Computed values

compound & space group & functional & result \\
\hline
La$_{2}$Rb$_{3}$Sb$_{3}$ & #59 & r²SCAN+rVV10 & formation energy per atom -0.84 eV atom⁻¹ \\
HgK$_{2}$Te$_{4}$ & #122 & r²SCAN & V/N 39.6 Å³ per atom \\
CuScB$_{4}$ & #65 & GGA-PBE & density 4.58 g/cc; E$_{compound}$ − E$_{competing}$ phases 63 meV per atom; atomization energy per atom 5.81 eV atom⁻¹; DOS at E$_{F}$ 0.38 per eV per atom \\
Mg$_{3}$Tm$_{2}$S$_{5}$ & #166 & GGA-PBE & V/N 18.8 Å³ per atom \\